DFT results

MgZn<sub>7</sub>Se<sub>8</sub> (F-43m, cubic), point defect Gd<sub>Mg</sub>, alloy with ordered site occupancies | r2SCAN meta-GGA | distance from the Gd atom to its nearest neighbour, Se (charge +1) 2.71 Å | displacement of the Gd atom from the lattice site (charge +1) 0.05 Å
reaction Ir(EtCp)(chd)* → Ir(EtCp)* + chd* on Ir(111) precovered with 3.7 NH per nm², 1.61 nm² cell, chd: 1,3-cyclohexadiene | optB88-vdW//rev-vdW-DF2 (remark: the same calculation in rev-vdW-DF2 missed its lab check on clean surfaces' barriers; the layer has a lower arrangement that the search missed; the search may have missed a lower arrangement of the layer; the clean surface's value is doubtful; DFT didn't follow the whole path; it binds differently on the clean surface) | energy of the transition state less that on the clean surface, both relative to the gas 1.06 eV
Ni<sub>3</sub>Si (Pm-3m, cubic), He bound to the Ni vacancy, He in a Ni vacancy surrounded by 8 Ni and 4 Si, vacancy creation included, He supplied as gas, removed Ni to pure Ni | PBEsol on rescaled r2SCAN geometries (remark: not checked against measurements) | solution energy (without zero-point energy) 3.74 eV | solution energy (with zero-point energy from r2SCAN) 3.84 eV
rutile SnO2 (P42/mnm), Cu on Sn's site, charge 0, spin 3/2, about C2v symmetry, nucleus: Sn with 6 O at 2.05 to 2.08 Å, 3.58 Å from the atom with the most spin, mean of 2 alike | DD-PBE0 on HSE06 geometries (remark: the ground state is unsure; the isotropic part lacks core polarization) | isotropic ¹¹⁹Sn hyperfine coupling a 14.0 MHz | axial ¹¹⁹Sn hyperfine coupling b (A∥ = a + 2b) -1.91 MHz
amorphous In-Ga oxide (In:Ga = 1:2), O atom (bonded to 3 Ga; 3.14 Å from the defect) at an O vacancy holding two H (charge +2; as one H on metal and a hydroxyl; the missing O was bonded to 2 In and 1 Ga; nearest metals Ga at 1.9 Å, In at 2.3 Å, In at 2.4 Å, In at 3.4 Å and Ga at 3.5 Å) | LAK on r2SCAN geometries (remark: such values missed their lab check; a learned potential made the glass; includes a lasting rearrangement of the glass) | quadrupole coupling C_Q of ¹⁷O 5.10 MHz
initially bare Ge(100), with buckled dimers (p(2×2)), after adsorbing 12.5 S per nm², reaction 1/2 S2(g) → S(surface), 1.28 nm² cell | HSE06//r2SCAN+rVV10 (remark: r2SCAN+rVV10 missed its lab check on metals; a rebuilt layer, which a real surface needn't reach) | mean reaction energy (from zero up to this coverage) -1.43 eV | mean reaction energy (from 9.4 per nm² up to this coverage) -1.16 eV
zircon-type HfSiO<sub>4</sub>, Si<sub>Hf</sub>–Y<sub>Hf</sub> center, charge -2, spin 1/2, about C1 symmetry, nucleus: O with 2 Si at 1.65 to 1.70 Å and 1 Y at 2.39 Å, 1.7 Å from the atom with the most spin | DD-PBE0 on HSE06 geometries | isotropic ¹⁷O hyperfine coupling a -64.3 MHz | axial ¹⁷O hyperfine coupling b (A∥ = a + 2b) -7.24 MHz | quadrupole coupling eQVzz/h of ¹⁷O -5.81 MHz | net spin on the atom (in its Voronoi cell) 0.044 electrons
unpassivated (010) face of β-Ga<sub>2</sub>O<sub>3</sub>, ordered monolayer of the sulfonic acid C10H5F17O3S (R-SO3H → RSO3* + H*, R = 1H,1H,2H,2H-perfluorodecyl, H* on a surface anion), Γ = 1.46 molecules nm⁻², 1/cell | rev-vdW-DF2 (remark: this kind of calculation missed its lab check; such tilts were far too large) | tilt of the tails from the surface normal 71 degrees
wurtzite AlN, Ge<sub>Al</sub>–Ge<sub>Al</sub> center, charge -1, spin 1/2, about Cs symmetry, nucleus: Al with 4 N at 1.85 to 1.89 Å, 5.0 Å from the atom with the most spin | HSE06 hybrid DFT (remark: this charge is never the stable one; the isotropic part lacks core polarization) | principal ²⁷Al hyperfine value (smallest in size) 12.6 MHz | principal ²⁷Al hyperfine value (middle in size) 12.8 MHz | principal ²⁷Al hyperfine value (largest in size) 14.9 MHz
the first intermediate in the aqueous cleavage of the Si-O bond of SiH(OSiH3)2-OSiH3 (a cluster model of hydrogen silsesquioxane) by HF2⁻, 3 further explicit waters, etchant at 1 mol/L, associative path; at this point: adduct | B3LYP-D4/C-PCM | Si-O distance (bond to the leaving group) 1.757 Å | Si-F distance (new bond) 1.809 Å | angle between the new bond and the bond to the leaving group 177 degrees
lone NO molecule on free-standing graphene with a one-ring nanopore of six missing atoms, fragments chemisorbed after dissociation | r2SCAN+rVV10 (remark: one such state, which may not be the lowest; the spin state depends on the k-mesh) | net spin moment 0.00 μB | size of the largest atomic moment that opposes the main one (in its PAW sphere) 0.56 μB | size of the largest atomic moment (in its PAW sphere) 0.57 μB
adsorbed NiCl on NiAl(110) (mixed Al/Ni termination, CH<sub>3</sub>CH(CH<sub>2</sub>)CH<sub>3</sub> precoverage 3.2 nm⁻²), 0.94 nm² surface supercell | optB88-vdW//rev-vdW-DF2 (remark: the same calculation in rev-vdW-DF2 missed its lab check on clean surfaces) | formation energy (against Ni(s), HCl(g) and H2(g)) -0.81 eV | change in adsorption energy from the clean surface (positive if weaker) -0.22 eV
Lu<sub>7</sub>Pd<sub>2</sub>Te<sub>2</sub> (Imm2, orthorhombic), r2SCAN cell and atomic positions, with b > c > a | HSE06 + Boltzmann transport with a constant mean free path (remark: not checked against measurements) | transverse orbital magnetoresistance Δρ/ρ (averaged over three axes, with field times mean free path at 100 T nm) 2.2 % | transverse orbital magnetoresistance Δρ/ρ (averaged over three axes, with field times mean free path at 1000 T nm) 80 % | longitudinal orbital magnetoresistance Δρ/ρ (averaged over three axes, with field times mean free path at 100 T nm) 1.0 % | longitudinal orbital magnetoresistance Δρ/ρ (averaged over three axes, with field times mean free path at 1000 T nm) 30 %
AuAl2 (Fm-3m), N at a vacancy of Au near Au on Al's site | LAK + defect scattering theory (remark: not checked against measurements; spin-orbit coupling would change it) | residual resistivity in the dilute limit 21.1 μΩ cm per at.%
3C-SiC (F-43m), vanadium (V, which isn't a vacancy) on Si's site, net spin 0 μB at charge +1 and 1 μB at charge 0 | DD-r2SCAN (remark: such values missed their lab check) | relaxation energy (charge +1, from the geometry of charge 0) 0.35 eV | Huang Rhys factor (charge +1, from the geometry of charge 0) 4.0 | effective phonon energy (charge +1, along the +1/0 configuration coordinate) 82 meV | relaxation energy (charge 0, from the geometry of charge +1) 0.36 eV | Huang Rhys factor (charge 0, from the geometry of charge +1) 4.1 | effective phonon energy (charge 0, along the +1/0 configuration coordinate) 81 meV
amorphous In-Ga-Zn oxide (In:Ga:Zn = 4:1:1), H on metal at an O vacancy holding two H (charge 0) | LAK on r2SCAN geometries (remark: such values missed their lab check, which had only other elements; a learned potential made the glass; some sites include a lasting rearrangement of the glass) | size of the quadrupole coupling C_Q of ²H (mean over 14 sites) 0.053 MHz | size of the quadrupole coupling C_Q of ²H (lowest of 14 sites) 0.017 MHz | size of the quadrupole coupling C_Q of ²H (highest of 14 sites) 0.081 MHz | scatter (1σ) of the size of the quadrupole coupling C_Q of ²H (over 14 sites) 0.020 MHz | size of the quadrupole coupling C_Q of ²H (mean over the 7 sites where it's bonded to 2 In) 0.061 MHz | size of the quadrupole coupling C_Q of ²H (mean over the 3 sites where it's bonded to 3 In) 0.029 MHz
cubic BN (F-43m) with C at 1.56% of the B positions and a dopant density of 1.3 × 10²¹ /cm³, periodic dopant array, charge state q = 0, cell fixed to the undoped r2SCAN lattice, local symmetry 3m, no SOC | r2SCAN meta-GGA (remark: not checked against measurements; other states lie between the host-like edges) | computed change in the band gap on doping (between the host-like band edges) -0.047 eV
an O vacancy near the interface of Al2O3 on As-terminated In0.5Ga0.5As(001), 1.8 Å into the amorphous Al2O3 from interface 1, the upper As-terminated (001) face of In0.5Ga0.5As against Al2O3, at a site bonded to 4 Al | HSE06 hybrid DFT (remark: one site in one model; one charge is only metastable; the glass itself may hold the carrier; this method missed its lab check) | transition level above valence band of amorphous Al2O3 (0/-2) 5.06 eV | transition level below conduction band of amorphous Al2O3 (0/-2) 0.37 eV | transition level above valence band of In0.5Ga0.5As (-1/-2) 0.90 eV | transition level below conduction band of In0.5Ga0.5As (-1/-2) -0.38 eV | transition level above valence band of amorphous Al2O3 (-1/-2) 4.89 eV | transition level below conduction band of amorphous Al2O3 (-1/-2) 0.54 eV
ligand-exchange channel of the gas-phase Ir(CH<sub>2</sub>CHCH<sub>2</sub>)(CO)<sub>3</sub> + SiH<sub>3</sub>N(CH<sub>3</sub>)<sub>2</sub> reaction leading to Ir(N(CH<sub>3</sub>)<sub>2</sub>)(CO)<sub>3</sub> + SiH<sub>3</sub>CH<sub>2</sub>CHCH<sub>2</sub> | transition-state theory with Eckart tunneling on r2SCAN-D4//ωB97X-D3(BJ) (remark: not checked against measurements; a far lower saddle may exist) | log10 of the rate constant in cm³ molecule⁻¹ s⁻¹ (100 °C, high-pressure limit) -32.3 | log10 of the rate constant in cm³ molecule⁻¹ s⁻¹ (200 °C, high-pressure limit) -29.1 | log10 of the rate constant in cm³ molecule⁻¹ s⁻¹ (300 °C, high-pressure limit) -27.0 | log10 of the rate constant in cm³ molecule⁻¹ s⁻¹ (400 °C, high-pressure limit) -25.4
near-interface C_O plus H in an a-HfO<sub>2</sub>/a-InGaZn<sub>4</sub>O<sub>7</sub> stack, 0.2 Å from interface 1 on the amorphous HfO<sub>2</sub> side | HSE06 hybrid DFT (remark: one site in one model; one charge is only metastable; the passivant doesn't stay bonded at the defect; includes a wider rearrangement of the stack; its depth differs with its charge; this method missed its lab check) | transition level above valence band of amorphous InGaZn4O7 (+1/0) 4.02 eV
A-type La<sub>2</sub>O<sub>3</sub>, Hf<sub>La</sub>–v<sub>La</sub> center, most favourable atomic arrangement for each defect charge | r2SCAN meta-GGA (remark: the supercell may bias an open shell's anisotropy; not checked against measurements) | slope of the formation energy with tensile biaxial strain in the (001) plane (charge -3, Fermi level at the valence band top) -180 meV/% | slope of the formation energy with tensile strain under uniaxial stress along [100] (charge -3, Fermi level at the valence band top, minimum over orientations) -56 meV/% | slope of the formation energy with tensile strain under uniaxial stress along [100] (charge -3, Fermi level at the valence band top, maximum over orientations) -18 meV/%
a-Hf<sub>2</sub>Si<sub>2</sub>O<sub>5</sub>N<sub>2</sub>, reaction Hf-N + HCl → Hf-Cl + H-N of one molecule with one Hf-N bond, for a single 2.12 Å bond selected for its low transition-state energy, attacked Hf coordinated by 3 O and 2 N, leaving N by 1 Si and 2 Hf at 99° and 135° to that bond | PBE0-D3(BJ) on r2SCAN+rVV10 geometries (remark: a learned potential made the glass; the attacked bond doesn't fully break) | computed gap of the cell at Γ (at the transition state) 4.95 eV | computed gap of the cell at Γ (in the product) 4.93 eV
bare In0.5Ga0.5As(110), surface Ga atom (bonded to 3 As, and to O of the adsorbate; 0.6 Å below the adsorbate-free surface's top heavy atom) beside intact adsorbed MoO2Cl2, coverage 0.69 per nm² | PBEsol ΔSCF on r2SCAN+rVV10 geometries (remark: its lab check passed, but had no case like this; the alloy is an ordered stand-in; its calibration, in a metal, may not carry over) | core-level Ga 2p3/2 binding energy (from the vacuum level of the adsorbate-free surface, calibrated to one measured line) 1121.60 eV
H diffusion along the (11-21)[1-100] symmetric tilt grain boundary in hcp Ti | r2SCAN meta-GGA (remark: this method missed its lab check) | segregation energy from its most stable site in bulk Ti (negative if bound) 0.03 eV